DFT results

We ran scalar-relativistic Hartree-Fock on an isolated pair of neutral Zr and Ta atoms (lowest electronic state found, spin-unrestricted) (remark: unlike r2SCAN's) and found that its net number of unpaired spins (0.35 Å apart) is 5, its net number of unpaired spins (1.5 Å apart) is 3, its net number of unpaired spins (1.6 Å apart) is 3, its net number of unpaired spins (1.8 Å apart) is 3 and its net number of unpaired spins (2 Å apart) is 3.
We ran scalar-relativistic r2SCAN on an isolated system of one neutral tin atom and one neutral tantalum atom (lowest-energy spin-unrestricted solution found) and found that its net number of unpaired spins (1.6 Å apart) is 3 and its net number of unpaired spins (2.4 Å apart) is 3.
When an isolated system of one neutral potassium atom and one neutral silver atom (lowest-energy spin-unrestricted solution found) is calculated with scalar-relativistic r2SCAN (remark: spin-contaminated, so the true ground state's may differ), the net number of unpaired spins (0.4 Å apart) is 0.00 and the net number of unpaired spins (0.45 Å apart) is 0.00.
When an isolated system of one neutral aluminum atom and one neutral silicon atom (lowest-energy spin-unrestricted solution found) is calculated with scalar-relativistic r2SCAN, the net number of unpaired spins (0.125 Å apart) is 3, the net number of unpaired spins (0.15 Å apart) is 1, the net number of unpaired spins (0.2 Å apart) is 1, the net number of unpaired spins (0.25 Å apart) is 1, the net number of unpaired spins (0.3 Å apart) is 1 and the net number of unpaired spins (0.45 Å apart) is 1.
We ran scalar-relativistic r2SCAN on an isolated system of one neutral molybdenum atom and one neutral lead atom (lowest-energy spin-unrestricted solution found) and found that its net number of unpaired spins (1 Å apart) is 0.00, its net number of unpaired spins (1.1 Å apart) is 0.00, its net number of unpaired spins (1.2 Å apart) is 0.00, its net number of unpaired spins (1.3 Å apart) is 0.00, its net number of unpaired spins (1.4 Å apart) is 2 and its net number of unpaired spins (1.5 Å apart) is 2.
When an isolated system of one neutral palladium atom and one neutral mercury atom (lowest-energy spin-unrestricted solution found) is calculated with scalar-relativistic MP2 (remark: unlike r2SCAN's), the net number of unpaired spins (1 Å apart) is 0.00 and the net number of unpaired spins (1.2 Å apart) is 4.
We ran scalar-relativistic r2SCAN on an isolated system of one neutral potassium atom and one neutral barium atom (lowest-energy spin-unrestricted solution found) (remark: spin-contaminated, so the true ground state's may differ) and found that its net number of unpaired spins (3 Å apart) is 1, its net number of unpaired spins (3.25 Å apart) is 1 and its net number of unpaired spins (3.5 Å apart) is 1.
We ran scalar-relativistic r2SCAN on an isolated pair of neutral F and Cl atoms (lowest electronic state found, spin-unrestricted) and found that its net number of unpaired spins (0.35 Å apart) is 2, its net number of unpaired spins (0.5 Å apart) is 0.00, its net number of unpaired spins (0.6 Å apart) is 0.00, its net number of unpaired spins (0.7 Å apart) is 0.00, its net number of unpaired spins (0.8 Å apart) is 0.00 and its net number of unpaired spins (0.9 Å apart) is 0.00.
When an isolated system of one neutral manganese atom and one neutral antimony atom (lowest-energy spin-unrestricted solution found) is calculated with scalar-relativistic LDA (remark: unlike r2SCAN's), the net number of unpaired spins (0.3 Å apart) is 2, the net number of unpaired spins (0.6 Å apart) is 0.00, the net number of unpaired spins (1.2 Å apart) is 0.00, the net number of unpaired spins (1.3 Å apart) is 0.00, the net number of unpaired spins (1.4 Å apart) is 2 and the net number of unpaired spins (1.5 Å apart) is 2.
When an isolated system of one neutral nitrogen atom and one neutral lutetium atom (lowest-energy spin-unrestricted solution found) is calculated with scalar-relativistic LDA (remark: unlike r2SCAN's), the net number of unpaired spins (0.2 Å apart) is 2, the net number of unpaired spins (0.25 Å apart) is 2, the net number of unpaired spins (0.3 Å apart) is 2, the net number of unpaired spins (0.35 Å apart) is 2, the net number of unpaired spins (0.4 Å apart) is 2 and the net number of unpaired spins (0.45 Å apart) is 2.
We ran scalar-relativistic r2SCAN on an isolated system of one neutral helium atom and one neutral gold atom (lowest-energy spin-unrestricted solution found) and found that its net number of unpaired spins (2.4 Å apart) is 1, its net number of unpaired spins (2.6 Å apart) is 1 and its net number of unpaired spins (2.8 Å apart) is 1.
We ran scalar-relativistic r2SCAN on an isolated system of one neutral palladium atom and one neutral xenon atom (lowest-energy spin-unrestricted solution found) (remark: spin-contaminated, so the true ground state's may differ) and found that its net number of unpaired spins (0.7 Å apart) is 0.00 and its net number of unpaired spins (0.9 Å apart) is 0.00.
When an isolated system of one neutral aluminum atom and one neutral zirconium atom (lowest-energy spin-unrestricted solution found) is calculated with scalar-relativistic Hartree-Fock (remark: unlike r2SCAN's), the net number of unpaired spins (2 Å apart) is 5.
We ran scalar-relativistic MP2 on an isolated system of one neutral fluorine atom and one neutral titanium atom (lowest-energy spin-unrestricted solution found) (remark: unlike r2SCAN's) and found that its net number of unpaired spins (1 Å apart) is 1, its net number of unpaired spins (1.4 Å apart) is 1 and its net number of unpaired spins (1.5 Å apart) is 1.
When an isolated system of one neutral manganese atom and one neutral lead atom (lowest-energy spin-unrestricted solution found) is calculated with scalar-relativistic r2SCAN (remark: spin-contaminated, so the true ground state's may differ), the net number of unpaired spins (2 Å apart) is 3, the net number of unpaired spins (2.2 Å apart) is 3 and the net number of unpaired spins (2.4 Å apart) is 3.
We ran scalar-relativistic r2SCAN on an isolated system of one neutral fluorine atom and one neutral lanthanum atom (lowest-energy spin-unrestricted solution found) (remark: spin-contaminated, so the true ground state's may differ) and found that its net number of unpaired spins (1.5 Å apart) is 0.00 and its net number of unpaired spins (1.6 Å apart) is 0.00.